CH₃CH₂CH₂CH₂ adsorbate on W(110) by optB88-vdW//rev-vdW-DF2 (remark: the same calculation in rev-vdW-DF2 missed its lab check) → formation energy ΔEf with respect to gaseous CH₄ and H₂ 1.50 eV
Ta(NH2)Cp2 adsorbed on N-terminated ε-TaN(10-11) by r2SCAN+rVV10//rev-vdW-DF2 (remark: the same calculation in rev-vdW-DF2 missed its lab check) → formation energy (reference phases: Ta(s), CH₄(g), NH₃(g), H₂(g)) 8.07 eV
Ni(CH3CH(CH3)NC(CH3)NC(CH3)CH3) adsorbed on Ni-terminated δ-Ni2Si(100) (axes b < a < c) by rev-vdW-DF2 (remark: this method missed its lab check) → formation energy (reference phases: Ni(s), CH₄(g), NH₃(g), H₂(g)) 5.36 eV
SiH2I adsorbed on Ru/Si-terminated CsCl-type RuSi(110) precovered with 6.2 CO per nm², slab area 0.97 × 10⁻¹⁴ cm² per cell by rev-vdW-DF2 (remark: this method missed its lab check on clean surfaces) → formation energy referenced to gas-phase SiH₄, HI and H₂ -1.91 eV, adsorption energy relative to that on the clean surface (positive = destabilized) 0.40 eV
N vacancy close to the GaN(0001)/Al₂O₃ interface, 1.5 Å into the GaN from interface 1, the Ga face, (0001), of GaN against Al2O3, at a site bonded to 4 Ga, Fermi level at the VBM of GaN, against N2 molecules by HSE06 (remark: one site in one model; not converged with the cell's size; not checked against measurements) → defect formation energy in charge state -2 10.87 eV, defect formation energy in charge state -3 14.93 eV
AlH adsorbate on RuAl(100), Al-terminated by RPBE//rev-vdW-DF2 (remark: the same calculation in rev-vdW-DF2 missed its lab check) → ΔEf vs. Al(s) and H₂(g) 0.31 eV
vacant O site near the boundary between non-crystalline ZrO₂ and non-crystalline Al₂O₃, depth 5.7 Å from interface 1 into amorphous ZrO₂, site bonded to 3 Zr, EF at VBM(a-ZrO₂), relative to gas-phase O₂ molecules by HISS (remark: one site in one model; not checked against measurements) → defect formation energy in charge state +1 1.09 eV, defect formation energy in charge state 0 6.24 eV
CHOH on Mo(110) precovered with 1.7 ethylbenzene molecules per nm², 1.75 nm² cell, PhEt: ethylbenzene by RPBE//rev-vdW-DF2 (remark: the same calculation in rev-vdW-DF2 missed its lab check on clean surfaces; the search may have missed a lower arrangement of the layer) → formation energy referenced to gas-phase CH₄, H₂O and H₂ 1.95 eV
molecular O₂ at an interstitial site in a-In-Ga-O (In:Ga atomic ratio 1:5), referenced to O₂ gas with the Fermi level at the bottom of the conduction band, in the configuration beside a void that for defect charge 0 is triplet O₂, one oxygen atom bonded to no metal and the other to gallium at 2.34 Å by HSE06 (remark: a learned potential made the glass; not checked against measurements, and a related check on crystals missed; without dispersion; one site in one model) → formation energy in charge state 0 1.22 eV, formation energy in charge state -1 -0.21 eV, formation energy in charge state -2 -0.92 eV
Al(N(CH₃)₃)(ads) on CoAl(110) terminated by a mixed Al/Co layer by RPBE//rev-vdW-DF2 (remark: the same calculation in rev-vdW-DF2 missed its lab check) → formation energy (reference phases: Al(s), CH₄(g), NH₃(g), H₂(g)) 1.92 eV
Zr(N(CH3)2)2Cp adsorbed on Si-terminated ZrSi2(021) (axes c < a < b) by rev-vdW-DF2 (remark: this method missed its lab check) → formation energy (reference phases: Zr(s), CH₄(g), NH₃(g), H₂(g)) 5.23 eV
cyclo[CH(O)CH₂CH₂CHCHCH] surface species on ruthenium (0001) by optB88-vdW//rev-vdW-DF2 (remark: the same calculation in rev-vdW-DF2 missed its lab check) → formation energy referenced to gas-phase H₂O, CH₄ and H₂ 4.31 eV
(CH₃)₃CN on the Mo/Si-terminated (110) surface of tetragonal MoSi₂ by r2SCAN+rVV10//rev-vdW-DF2 (remark: the same calculation in rev-vdW-DF2 missed its lab check) → formation energy referenced to gas-phase CH₄, NH₃ and H₂ 1.48 eV
BHN(C(CH3)(NCH3))(CH3) adsorbed on Ir(111) by r2SCAN+rVV10//rev-vdW-DF2 (remark: the same calculation in rev-vdW-DF2 missed its lab check; some starts fell apart, so it may be short-lived) → formation energy (gas-phase reference states: BH₃, NH₃, CH₄, H₂) 0.59 eV
one N atom replacing one O atom in amorphous In-Zn oxide (In:Zn atomic ratio 1:3), substituting for O that had Zn neighbors at 1.95, 1.99 and 2.04 Å and one In at 2.08 Å, Fermi energy at the conduction band edge, with respect to ½N₂ and ½O₂ by HISS (remark: a learned potential made the glass; not checked against measurements, and a related check on crystals missed; a single hole may be bound too weakly; one site in one model; may include the glass's own relaxation) → formation energy in charge state 0 4.95 eV
N_O defect in a-In-Ga-Zn-O with a cation ratio of In:Ga:Zn = 2:1:1, O site with d(O–Zn) = 1.97 Å and d(O–In) = 2.16, 2.18, 2.26 Å in the defect-free cell, εF at CBM, μ = ½E(N₂) and ½E(O₂) by r2SCAN (remark: a learned potential made the glass; not checked against measurements, and a related check on crystals missed; one site in one model) → formation energy in charge state +1 5.89 eV, formation energy in charge state -1 4.26 eV